We ran r²SCAN with HSE06 band edges on F at an interstitial site in hexagonal La₂O₃ in P-3m1 (remark: a lower state may be missing; r2SCAN misplaces the host's 4f levels; the host's gap may be too narrow; the carriers probably lie mostly on the host's atoms; the guest may have taken a host atom's site) and found that its transition level above valence band (+1/-1) is 1.47 eV and its transition level below conduction band (+1/-1) is 3.82 eV.
When Al(C₂H₅)₃* dissociation to Al(C₂H₅)₂* and C₂H₅* on Al–Ni-terminated NiAl(110) with an adlayer of 12.8 Al atoms nm⁻² (0.94 nm² cell) is calculated with optB88-vdW//rev-vdW-DF2 (remark: the same calculation in rev-vdW-DF2 missed its lab check on clean surfaces' barriers; no saddle, as the path falls straight to the products; the top lies below the separated reactants or products), the energy of the proposed path's top relative to the gas-phase reactant is -1.42 eV.
When CH₃NCH₂ adsorbed on the nitrogen-terminated (10-11) face of epsilon-phase TaN is calculated with optB88-vdW//rev-vdW-DF2 (remark: the same calculation in rev-vdW-DF2 missed its lab check), the adsorption energy (negative if bound) is -3.27 eV and the formation energy (against CH4(g), NH3(g) and H2(g)) is -0.22 eV.
We ran r²SCAN+rVV10 on MoO2Cl2 adsorbed on a full inhibitor layer of dichlorodimethylsilane (bound by SiMe2Cl2 → SiC2H6* + 2 Cl*; 2.0 per nm²) on bare W(110) (1.48 nm² cell) (remark: the inhibitors move aside, over an unknown barrier) and found that its shortest distance from the molecule's Mo to the surface's W is 2.68 Å, its shortest distance from the molecule's O to the surface's W is 1.95 Å, its height of the precursor's Mo above the undisturbed layer's top heavy atom is -1.6 Å and its net Bader charge of the adsorbed molecule is -1.60 e.
When a native O interstitial in m-HfO₂ (charge -1, spin 1/2, about C1 symmetry, nucleus: O with 1 O at 2.03 Å and 3 Hf at 2.08 to 2.20 Å, 2.03 Å from the atom with the most spin) is calculated with r²SCAN on HSE06 geometries (remark: this charge is never the stable one), the quadrupole coupling eQVzz/h of ¹⁷O is -3.91 MHz and the net spin on the atom (in its Voronoi cell) is 0.374 electrons.
When Cl_i defect in amorphous In-Zn oxide, cation ratio In:Zn = 1:1 (at a site where it rests at charge -1 as a chloride ion, with Cl bonded to Zn at 2.51 Å, In at 2.58 Å, Zn at 2.70 Å, In at 2.80 Å, In at 2.89 Å, Fermi level at the conduction band minimum, against ½Cl2) is calculated with HISS (remark: a learned potential made the glass; not checked against measurements; one site in one model), the formation energy (charge -1) is -1.02 eV.
When the EI fragmentation pathway SnH + e⁻ → Sn⁺ + H + 2e⁻ (gas phase) is calculated with CCSD(T)//ωB97X-D3(BJ) (remark: not checked against measurements), the thermochemical threshold energy at 0 K is 9.65 eV.
When the elementary step *SiHCl₃ → *SiCl₃ + *H on tetragonal-phase MoSi₂(110) with mixed Mo/Si termination is calculated with r²SCAN+rVV10//rev-vdW-DF2 (remark: the same calculation in rev-vdW-DF2 missed its lab check; the saddle is mainly another motion than the bond's breaking), the activation barrier from the adsorbed reactant is 0.23 eV and the energy of the transition state relative to the gas-phase reactant is -1.59 eV.
We ran CCSD(T)//ωB97X-D3(BJ) on the gas-phase dissociative ionization e⁻ + SnH2(OMe2) → SnH2⁺ (as loosely held pieces) + Me2O + 2 e⁻ (remark: not checked against measurements) and found that its thermochemical threshold energy at 0 K is 8.41 eV.
When a Zn atom (neighbours O at 1.86, 1.87, 2.13 and 2.16 Å; nearest metal In at 2.87 Å; 2.88 Å from the defect) at an O vacancy holding two H (charge +1; as two H on metals; the missing O was bonded to 1 Ga and 2 Zn; nearest metals Zn at 1.7 Å, Zn at 2.6 Å, Ga at 3.5 Å, Zn at 3.5 Å and Zn at 3.5 Å) in InGaZnO₄ in the amorphous phase is calculated with HSE06 on r²SCAN geometries (remark: a learned potential made the glass; the isotropic part lacks core polarization; this form is never the stable one in HSE06), the isotropic ⁶⁷Zn hyperfine coupling is -3.8 MHz, the principal ⁶⁷Zn hyperfine value (smallest in size) is -3.1 MHz, the principal ⁶⁷Zn hyperfine value (middle in size) is -3.7 MHz and the principal ⁶⁷Zn hyperfine value (largest in size) is -4.6 MHz.
We ran r²SCAN ΔSCF on an O atom (bonded to 4 Al at 1.82 to 2.08 Å; 3.1 Å into the amorphous Al2O3 from the electrode's outer plane) in a stack of Mo(110)/a-Al₂O₃/Mo(110) (remark: atoms' shifts narrowly missed their lab check; one small model of the interface; the stack has a lower, rebuilt form; the shift's zero is unsure by a few tenths of an eV) and found that its core-level O 1s binding-energy shift (relative to the mean line 3 to 5.5 Å from the metal in the amorphous Al2O3) is -0.08 eV.
We ran r²SCAN+rVV10 on ZrO₂:Gd (Pca2₁, 6.25% cation-site substitution, 1.56% of O sites vacant for charge balance) ((001) film at -3% biaxial strain, one quasi-random Zr30Gd2O63 cell, single domain, axis 1 the long one and 3 along the polarization as counted from fluorite) (remark: not checked against measurements; functionals disagree widely) and found that its piezoelectric constant e33 is 0.27 C/m².
When the added Ru atom (originally bonded to 3 Ru) carrying 2 Cl and 1 PMe3 on Ru(0001) with an adatom (1.57 nm² cell) is calculated with r²SCAN+rVV10 (remark: a state may be metastable; its electronic state is in doubt), the Bader charge of the Ru atom is 0.32 e, the total Bader charge of the ligands is -0.71 e, the outward displacement of the Ru atom is 0.20 Å, the length of the Ru atom's shortest bond to the surface is 2.34 Å and the number of the Ru atom's remaining bonds to the surface is 4.
When the metal atom (of those within 4 Å) whose 1s level changes most at interstitial H (charge +1) in amorphous oxide with a metal composition of In:Ga:Zn = 2:2:1 is calculated with HSE06 on r²SCAN geometries (remark: such values missed their lab check; a learned potential made the glass; some sites include a lasting rearrangement of the glass), the size of the quadrupole coupling C_Q of ⁷¹Ga (highest of 11 sites where that is Ga) is 41.3 MHz, the scatter (1σ) of the size of the quadrupole coupling C_Q of ⁷¹Ga (over 11 sites where that is Ga) is 8.7 MHz, the size of the quadrupole coupling C_Q of ⁷¹Ga (mean over the 8 sites where it's bonded to 4 O) is 23.8 MHz and the size of the quadrupole coupling C_Q of ⁷¹Ga (mean over the 3 sites where it's bonded to 5 O) is 18.6 MHz.
We ran DD-PBE0 on nitrogen incorporated in place of oxygen in an amorphous Ga-Zn-O network (Ga-to-Zn ratio of 5 to 1) (at an O site originally bonded to Ga at 1.79 Å, Ga at 1.88 Å, Ga at 1.91 Å, Fermi level at the conduction band minimum, against ½N2 and ½O2) (remark: a learned potential made the glass; not checked against measurements, and a related check on crystals missed; a single hole may be bound too weakly; one site in one model) and found that its formation energy (charge 0) is 4.66 eV.
When CH₃N(C)CH₂CH₂N(CH)CH₃ on the mixed aluminum/cobalt-terminated CoAl (110) surface is calculated with optB88-vdW//rev-vdW-DF2 (remark: the same calculation in rev-vdW-DF2 missed its lab check), the formation energy (against CH4(g), NH3(g) and H2(g)) is 5.22 eV.